Calculated properties

crystal; symmetry; system; functional; remark; result; experimental value
RuAl2N3; Pmmn; (010) surface, 4.2 Å film; GGA-PBEsol; -; WF 3.92 eV; -
TiMo; Cmmm; -; PET-OMat-S (machine-learned potential); -; volume per atom 15.9 Å^3/atom; -
Al5Zn2; C2/m; substitutional gallium on the zinc site, 1 in 10; r2SCAN+rVV10; doubtful; electronic density of states near the Fermi level (within about 0.4 eV) 0.334 states/eV per atom; -
cobalt aluminide; P63/mmc; substitutional indium on the aluminum site, 12.5% In; GGA-PBEsol; -; "lattice parameter a 2.723 Å; lattice constant c 7.710 Å; ⟨d⟩ from the doped site to its 12 NNs 2.646 Å; atomic volume change ΔΩ/Ω0 3.924 %"; -
GeSi2N4; P21/m; (010) surface, 5.9 Å film; GGA-PBEsol; -; ionization energy 6.24 eV; -
CdI2-type nickel dioxide; -; neutral nickel-site vacancy, 27-atom cell; PBE+D3(BJ); -; "total magnetization of the cell 4 μ_B; maximum local spin moment 0.445 μ_B"; -
2H-aluminum nitride; -; substitutional magnesium on the aluminum site, 1 in 18; PET-OMat-S (machine-learned potential); -; energy of substitution 2.56 eV; -
hcp ruthenium; P63/mmc; (0001)-oriented surface, 4.3 Å film; LDA; -; WF 5.10 eV; work function = 5.52 eV (single crystal, (0001) face, photoemission)
Cd3Sc; -; (0001) slab, about 7 Å thick; GGA-PBE; -; WF 3.99 eV; -
HfNiGe; I-4m2; neutral Hf vacancy, under +2% of biaxial strain in the (001) plane (on the ordered crystal's own axes), 24-atom cell; AM05; doubtful; "total magnetization of the cell 0.424 μ_B; maximum local spin moment 0.064 μ_B"; -
GeSi11; P3m1; In substituting for Ge, 1 in 4; MACE-MPA-0 (machine-learned potential); -; energy of substitution 1.16 eV; -
C3GeSi4; P-43m; neutral germanium-site vacancy, 64-atom cell; LDA; doubtful: the average over energy may be far from the value at the Fermi level itself, and can even change the other way; electronic density of states near the Fermi level (within about 0.4 eV) 0.056 states/eV per atom; -
Hf3N4Zr; P4/mmm; substitutional tantalum on the zirconium site, 1 in 4; r²SCAN; -; "lattice parameter a 3.195 Å; lattice constant c 9.040 Å; ⟨d⟩ from the doped site to its 6 NNs 2.240 Å; atomic volume change ΔΩ/Ω0 -0.815 %"; -
HfTaNbC3; P3m1; -; GGA-PBEsol; -; "electronic density of states near the Fermi level (within about 0.2 eV) 0.281 states/eV per atom; Hill-averaged shear modulus GH 220.7 GPa; E_Hill 532.8 GPa; c11 583.8 GPa; c12 141.2 GPa; c13 182.6 GPa"; -
W2SSe3; C2/m; -; r2SCAN+D3(BJ); -; computed band gap 1.06 eV; -
GeO4Si; P-421m; (001)-oriented surface, 5.6 Å film; HSE06; -; computed band gap 4.73 eV; -